Within r2SCAN meta-GGA, Fe3PdSb8 (P2/m) is found to have a field gradient Vzz (Pd) of -3.99 ×10²¹ V/m², a field gradient's asymmetry (Pd) of 0.91, a quadrupole coupling size (Pd) of 63.7 MHz and a highest NQR line (Pd) of 17.1 MHz. Within r²SCAN+rVV10, KSr2PuCl8 (P2/m) is found to have a magnetisation of 0.15 T. Sc2Pd4Zn3 (C2/m) was studied in r2SCAN meta-GGA, where its nearest neighbours (Zn–Zn) equals 2.52 Å, its nearest neighbours (Pd–Zn) equals 2.68 Å and its nearest neighbours (Sc–Pd) equals 2.72 Å. Tl2Ni(H2P2O7)2·2H2O (P-1) was studied in r²SCAN+U+rVV10, where its mean electron effective mass equals 4.90 electron masses. Within r2SCAN meta-GGA, MgPt6Sb (P4/mmm) is found to have a unscreened plasma energy of free electrons of 3.38 eV, a lowest plasmon of 23.27 eV, a sunlight absorbed by an opaque piece of 41 %, a daylight through a 10 nm film of 10 %, a width of hyperbolic range of 0.00 eV and a mean interband ε2 from 800 to 2500 nm of 28. SrNiNpS3 (Cmcm) was studied in r2SCAN meta-GGA, where its mean Bader basin volume (Sr) equals 18.6 Å³, its mean Bader basin volume (Ni) equals 13.1 Å³, its mean Bader basin volume (Np) equals 19.0 Å³ and its mean Bader basin volume (S) equals 25.9 Å³. FrLu3F10 (P3m1) was studied in r2SCAN meta-GGA, where its electron density of states mass equals 0.50 m_e, its effective density of conduction states at 300 K equals 8.9e+18 per cm³, its distance to the next conduction band equals 1.32 eV, its hole mass equals 6.4 m_e, its hole density of states mass equals 14 m_e and its effective density of valence states at 300 K equals 1.3e+21 per cm³. Within r²SCAN shifted to the HSE06 gap, Ca3Th2PuN6 (C2/m) is found to have a refractive index at long wavelengths of 2.62, an electronic permittivity of 6.85, a refractive index at 589 nm of 3.08, a birefringence at long wavelengths of 0.275, a birefringence at 589 nm of 0.666 and an onset of direct absorption at 1 per μm of 1.97 eV. Within r2SCAN meta-GGA, Zr3RuIr2 (Cmmm) is found to have a mean Bader charge (Zr) of 1.65 e, a mean Bader charge (Ru) of -1.31 e and a mean Bader charge (Ir) of -1.82 e. Within r2SCAN meta-GGA, YNbRh2Sb2 (Pmn21) is found to have a field gradient Vzz (Y) of -1.97 ×10²¹ V/m², a field gradient's asymmetry (Y) of 0.52, a field gradient Vzz (Nb) of 1.13 ×10²¹ V/m², a field gradient's asymmetry (Nb) of 0.47, a quadrupole coupling size (Nb) of 8.72 MHz and a highest NQR line (Nb) of 1.43 MHz. Y2Fe (I4/mmm) was studied in r²SCAN+rVV10, where its width of hyperbolic range equals 0.00 eV and its mean interband ε2 from 800 to 2500 nm equals 31. Within r2SCAN meta-GGA, SrCoGa5 (P4/mmm) is found to have a colour CIELAB (L*) of 84, a colour CIELAB (a*) of 0.00, a colour CIELAB (b*) of 1 and a colour CIELAB (C*) of 1. Within r²SCAN+U, Hg2VF8 (C2/m) is found to have a distance to the next valence band of its spin of 0.95 eV. Within r²SCAN+rVV10, Ba2ScPaS6 (P21/c) is found to have a nearest neighbours (Sc–S) of 2.56 Å, a nearest neighbours (Pa–S) of 2.61 Å and a nearest neighbours (Ba–S) of 3.17 Å. Within r2SCAN meta-GGA, CaP3 (C2/m) is found to have an elastic constant (C11) of 120 GPa, an elastic constant (C12) of 18.1 GPa, an elastic constant (C13) of 27.4 GPa, an elastic constant (C22) of 134 GPa, an elastic constant (C23) of 32.6 GPa and an elastic constant (C33) of 106 GPa. Hf6FeZn5 (Immm) was studied in r2SCAN meta-GGA, where its resistivity times mean free path along worst axis equals 35.6 ×10⁻¹⁶ Ω m² and its spin polarisation of current equals 25 %. Within r2SCAN meta-GGA, Ti4NiPd (P4/mmm) is found to have a formation energy of -0.36 eV per atom. Within r2SCAN meta-GGA, YPdSn (Pnma) is found to have a mean Bader charge (Y) of 1.71 e, a mean Bader charge (Pd) of -1.24 e and a mean Bader charge (Sn) of -0.47 e. Ca4MgSn3 (I4/mcm) was studied in r2SCAN meta-GGA, where its absorption of a small sphere in water (400 to 700 nm) equals 14 μm²/μm³ and its absorption of a small sphere in water (700 to 1350 nm) equals 5.8 μm²/μm³. Within r²SCAN+rVV10, Rb2MnZr3S8 (R3m) is found to have a nearest neighbours (Mn–S) of 2.56 Å, a nearest neighbours (Zr–S) of 2.56 Å and a nearest neighbours (Rb–S) of 3.05 Å. Within r2SCAN meta-GGA, Sc4GeSiC2 (P-6m2) is found to have a resistivity times mean free path along worst axis of 539 ×10⁻¹⁶ Ω m². Within r²SCAN+rVV10, Cs2Ag2CaCl6 (C2/m) is found to have an electron density of states mass of 0.49 m_e, an effective density of conduction states at 300 K of 8.5e+18 per cm³, a distance to the next conduction band of 1.29 eV, a hole mass of 2.0 m_e, a hole density of states mass of 2.5 m_e and an effective density of valence states at 300 K of 9.9e+19 per cm³. YCr(PO4)2 (P-3m1) was studied in r²SCAN+U, where its gap slope with pressure equals 24.8 meV/GPa, its calculated gap slope with log volume equals -3.44 eV, its calculated least direct gap slope with log volume equals -3.50 eV, its log moment slope with log volume equals 0.14 and its hydrostatic bulk modulus equals 139 GPa. C16H10N4O8Zn2 (P21/c) was studied in r²SCAN+rVV10, where its formation energy equals -0.49 eV per atom.